Computed values

PBEsol on r2SCAN+rVV10 geometries predicts that Zr_Mg + V_Mg co-doped rocksalt MgO (2 and 2 per 16 f.u.) (lowest arrangement found, stress-free, space group C2/m, pseudocubic axes a ≤ b ≤ c) (remark: not checked against measurements) has a mean Z*$_{aa}$(O) of -2.12 e, a mean Born charge of oxygen in the b direction of -2.09 e and a site-averaged BEC of O along c of -2.09 e.